First-principles data

* AgCu4 (space group #123), (1 0 1) slab, thickness t = 10.6 Å: BEEF-vdW density of states within about 0.2 eV of the Fermi energy 0.304 states/eV per atom
* TaW3N4 (space group #187), (11-20) slab, thickness t = 7.2 Å: LDA density of states within about 0.2 eV of the Fermi energy 0.483 states/eV per atom
* Sc3TiIr4 (space group #123), (1 1 0) slab, thickness t = 8.7 Å: PBEsol density of states within about 0.2 eV of the Fermi energy 0.660 states/eV per atom
* BaSrRhGe (space group R3m): HSEsol+SOC density of states within about 0.2 eV of the Fermi energy 0.834 states/eV per atom
* Ca4Mg (space group I4/m), (110) surface, 20.3 Å film: HISS density of states within about 0.2 eV of the Fermi energy 0.929 states/eV per atom
* FeCoPdNi (space group #99), (1 1 0) slab, thickness t = 5.4 Å: vdW-DF-C09 density of states within about 0.2 eV of the Fermi energy 1.195 states/eV per atom, spin polarisation of the electronic states near the Fermi level -75.30 %, maximum local spin moment 3.125 μ_B
* Ni2Cu3Al3 (space group #189), (10-10) slab, thickness t = 5.6 Å: HSE06 density of states within about 0.2 eV of the Fermi energy 0.405 states/eV per atom
* Au2Zn2In (space group I4/mmm): r2SCAN+D3(BJ)+SOC density of states within about 0.2 eV of the Fermi energy 0.320 states/eV per atom
* TaMoSe4 (space group Pm): LDA density of states within about 0.2 eV of the Fermi energy 0.564 states/eV per atom
* Ga2Al (space group #123), (0 0 1) slab, thickness t = 12.2 Å: LDA (remark: doubtful) density of states within about 0.2 eV of the Fermi energy 0.332 states/eV per atom
* BaIn3Bi2 (space group C2/m), (110) surface, 15.9 Å film: HSE06 density of states within about 0.2 eV of the Fermi energy 0.285 states/eV per atom
* PtNi6Zn2 (space group #12): BEEF-vdW density of states within about 0.2 eV of the Fermi energy 1.151 states/eV per atom, spin polarisation of the electronic states near the Fermi level -56.32 %, maximum local spin moment 0.374 μ_B